First-principles data

Calculations on the Langmuir–Hinshelwood step N$_2$H$_4$* + O* → NH$_2$NH* + OH* on the (0001) surface of Ru precovered with 9.8 O per nm² (1.02 nm² surface supercell) with RPBE//rev-vdW-DF2 (remark: not checked against measurements) yield a reaction energy for separately adsorbed reactants and products of -0.07 eV.

With r²SCAN+rVV10, we obtain for the reaction [C5H7O2]* + Mo(PhEt)2 → [C5H7O2]Mo(PhEt)* + PhEt (Mo(PhEt)2 = bis(ethylbenzene)molybdenum) at a full inhibitor layer of acetylacetone (enol) (bound by Hacac → C5H7O2* + ½ H2; 3.3 per nm²), less one molecule per cell, on clean (110) facet of Mo (1.54 nm² surface unit cell) (remark: not checked against measurements; a spectator ligand has slipped on or left its metal) an adsorbed-product state energy with respect to the isolated reactants of -0.39 eV.

Calculations on the reaction Hf(OtBu)4 → C16H35HfO4* + H* (by C-H scission; Hf(OtBu)4 = tetrakis(tert-butoxo)hafnium) at a full inhibitor layer of pyridine (bound by pyridine → C5H4N* + ½ H2; 4.7 per nm²) on clean (111) facet of Cu (1.48 nm² surface unit cell) with rev-vdW-DF2//r²SCAN+rVV10 (remark: not checked against measurements; the inhibitors move aside, over an unknown barrier) yield an adsorbed-product state energy with respect to the isolated reactants of 2.36 eV.

With rev-vdW-DF2//r²SCAN+rVV10, we obtain for the etch step *Rh + *O → RhO(g) (the Rh is an adatom, and takes O from the terrace) on Rh(111) with 1.0×10¹⁴ O/cm² on its terrace (surface unit cell of 0.99 nm²) (remark: not checked against measurements; its electronic state is in doubt; r2SCAN+rVV10's magnetism here may be an artefact) a reaction energy with the products still adsorbed of 0.21 eV.

Calculations on the step in which adsorbed CH$_3$CH$_2$OH and adsorbed O react to give adsorbed CH$_3$CH$_2$O and adsorbed OH on W(110) with RPBE//rev-vdW-DF2 (remark: not checked against measurements) yield a reaction energy for separately adsorbed reactants and products of 0.04 eV.

With HSE06-D3(BJ)//r²SCAN+rVV10 with a ωB97M-V cluster correction, we obtain for the etch step (*Ge)(*GeCl)(*Si)SiCl + H(g) → (*Ge)(*Si)SiHCl + *GeCl• (H• breaking the Si-Ge dimer bond, from the Si side) on Si$_{0.5}$Ge$_{0.5}$(100)-(2×1), with one Cl on each dimer atom (surface unit cell of 1.22 nm²) (remark: not checked against measurements; one random arrangement of the alloy) an E(product) − E(separated reactants) of -1.39 eV.

Calculations on the formation of Mo(C$_6$H$_6$)(NH$_2$)* and H* from Mo(C$_6$H$_6$)(NH$_3$)* on the Mo/N-terminated β-Mo$_2$N(001) slab with r²SCAN+rVV10//rev-vdW-DF2 (remark: this method puts whole depositions too far uphill; close to its periodic image, so may depend on the cell's size) yield a reaction energy for separately adsorbed reactants and products of -0.60 eV.

Calculations on the reaction [C6H5N]H* + Mo(NMe2)4 → [C6H5N]Mo(NMe2)3* + HNMe2 (Mo(NMe2)4 = tetrakis(dimethylamido)molybdenum) at a full inhibitor layer of aniline (bound by aniline + OH* → C6H6N* + H2O; 4.5 per nm²), less one molecule per cell, on a-Al$_2$O$_3$ with an OH site density of 7.2 sites/nm² (1.11 nm² surface unit cell) with optB88-vdW//r²SCAN+rVV10 (remark: not checked against measurements; one patch of a glass that a learned potential made; the slab has a lower form) yield an adsorbed-product state energy with respect to the isolated reactants of 1.08 eV.

Calculations on the reaction Hf-O-H* + TiCl4 → Hf-O-TiCl3* + HCl (next cycle's ligand exchange; following O-H* + HfCl4 → O-HfCl3* + HCl and then O-HfCl3* + H2O → O-HfCl2(OH)* + HCl and then O-HfCl2(OH)* + H2O → O-HfCl(OH)2* + HCl and then O-HfCl(OH)2* + H2O → O-Hf(OH)3* + HCl; the grafted Hf is bonded to one O and one OH of the surface) on α-cristobalite SiO2(101) with 4.9 single silanols per nm² (1.63 nm² cell) with ωB97M-V//r²SCAN+rVV10 (remark: not checked against measurements; other bonds change too) yield a reaction energy after desorption of the gaseous product, relative to the separated reactants of -0.35 eV, an energy of reaction from isolated reactants to adsorbed products, before any product desorbs of -0.59 eV and a desorption energy of the gaseous product of 0.24 eV.

Calculations on the PO_ads → O_ads + P_ads step on Si-terminated TiSi$_2$(111) with the C54 structure with r²SCAN+rVV10//rev-vdW-DF2 (remark: not checked against measurements) yield a reaction energy for separately adsorbed reactants and products of -1.05 eV.

Calculations on the etch step (*Si)2(*SiF)SiF + F2(g) → (*Si)2SiF2 + *SiF2 (F2 breaking the Si-Si dimer bond; biaxially strained by -2%) on Si(100)(2×1) with two F atoms per dimer (one on each Si) (1.14 nm² supercell) with rev-vdW-DF2//r²SCAN+rVV10 (remark: not checked against measurements) yield an E(product) − E(separated reactants) of -7.84 eV.

Calculations on the reaction Al(C2H5)(MeCp)* → Al(C2H5)* + (MeCp)* on Al/Sc-terminated Al3Sc(111) with RPBE//rev-vdW-DF2 (remark: this method puts whole depositions too far uphill) yield a reaction energy for separately adsorbed reactants and products of -0.92 eV.

Calculations on the reaction CN* → C* + N* on Si-terminated tetragonal WSi2(112) with r²SCAN+rVV10//rev-vdW-DF2 (remark: not checked against measurements; the surface itself rearranges) yield a reaction energy for separately adsorbed reactants and products of -0.22 eV.

With r²SCAN+rVV10, we obtain for the reaction [CH3S]* + Ru(tmm)(CO)3 → [CH3S]Ru(tmm)(CO)2* + CO (Ru(tmm)(CO)3 = tricarbonyl(trimethylenemethane)ruthenium) at a full inhibitor layer of methanethiol (bound by MeSH → CH3S* + ½ H2; 6.2 per nm²) on bare TiN(100) surface (1.78 nm² surface unit cell) (remark: not checked against measurements; its electronic state is in doubt) an adsorbed-product state energy with respect to the isolated reactants of 1.07 eV.

With RPBE//rev-vdW-DF2, we obtain for the reaction AlCpI* → AlI* + (Cp)* on Al-terminated θ-CuAl2(001) (remark: this method puts whole depositions too far uphill) a reaction energy for separately adsorbed reactants and products of 0.14 eV.

With r²SCAN+rVV10//rev-vdW-DF2, we obtain for the reaction C2H5* → CH3* + CH2* on Co(0001) (remark: not checked against measurements) a reaction energy for separately adsorbed reactants and products of 0.28 eV.

With RPBE//rev-vdW-DF2, we obtain for the reaction Si(CH3)(N(C(CH3)(NCH3))(CH3))* → Me-amd* + SiCH3* on Ni(111) (Me-amd: N,N'-dimethylacetamidinate) (remark: not checked against measurements) a reaction energy for separately adsorbed reactants and products of -0.19 eV.

With r²SCAN+rVV10//rev-vdW-DF2, we obtain for cyclo[CH(SiCl)CHCHCHCH]* to cyclo[CH(Si)CHCHCHCH]* + Cl* over Ru/Si-terminated CsCl-type RuSi(110) (remark: not checked against measurements) a reaction energy for separately adsorbed reactants and products of 0.92 eV.

Calculations on the reaction Si-O + H2O → Si-OH + H-O of one molecule with one Si-O bond in SiOₓ (amorphous, x = 1.75, cell formula Si$_{40}$O$_{70}$) (lowest located in a site search for this bond type) with r²SCAN+rVV10 (remark: this method missed its lab check on reaction energies; the glass is a bond-switching model) yield an E(product) − E(empty glass) − E(free molecule) of -0.71 eV.

With r²SCAN+rVV10//rev-vdW-DF2, we obtain for the reaction H2O* → OH* + H* on Ir(111) precovered with 5.8 O per nm² (1.03 nm² cell) (remark: not checked against measurements) a reaction energy for separately adsorbed reactants and products of 0.47 eV.

Calculations on the reaction CH3CH2CH* → CH3CH2C* + H* on Si-terminated ZrSi2(021) (axes c < a < b) with rev-vdW-DF2 (remark: not checked against measurements) yield a reaction energy for separately adsorbed reactants and products of -0.31 eV.

With rev-vdW-DF2//r²SCAN+rVV10, we obtain for the reaction Ge (adatom) + In (top layer) → Ge (top layer) + In (adatom) (an adatom's exchange into the top layer) on clean (11$\bar{2}$0)-oriented InN surface (surface cell area 1.40 nm²) (remark: not checked against measurements) a reaction energy ΔE of -1.33 eV.

With HSE06-D3(BJ)//r²SCAN+rVV10, we obtain for the reaction N-[C3H7Cl2Si]* + Ru(EtCp)2 → N-Ru(EtCp)* + [C3H7Cl2Si]EtCp (Ru(EtCp)2 = bis(ethylcyclopentadienyl)ruthenium) at a full inhibitor layer of trichloro(propyl)silane (bound by Si(nPr)Cl3 + H* → SiC3H7Cl2* + HCl; 2.6 per nm²), less one molecule per cell, on amorphous Si$_3$N$_4$ with surface densities of 4.3 NH$_2$ and 4.3 NH per nm² (1.16 nm² surface unit cell) (remark: not checked against measurements; its edge-sharing tetrahedra may be unusually reactive; one patch of a glass that a learned potential made; the separated products may be too high; the slab has a lower form) an overall energy change of reaction from isolated reactants to isolated products of 3.28 eV.

Calculations on the dissociation of CH$_3$NH* into CH$_3$N* and H* on Si-terminated hexagonal MoSi$_2$(10$\bar{1}$1) with RPBE//rev-vdW-DF2 (remark: not checked against measurements) yield a reaction energy for separately adsorbed reactants and products of 0.15 eV.